Compound & Space group & System & Theory & Volume [Å³ per atom] \\
\hline
tetragonal HfZrTa2Ge2 & #107 & uniaxial [110] strain of -0.5% & HSE & 18.3 \\